Crystal	Symmetry	Theory	Result
Li₈Ba₂Cd₉	R-3m, No. 166	r²SCAN	net moment 0.05 μB per atom
ScIn₂I₇	P1, No. 1	r²SCAN+rVV10	energy of formation -0.82 eV per atom
Li2Hg2O2BrCl	Pmma	PBE	net moment 0.00 μB per atom
CaNi₂Ge	P6₃/mmc, No. 194	r²SCAN	shear modulus 40 GPa; Young's modulus 104 GPa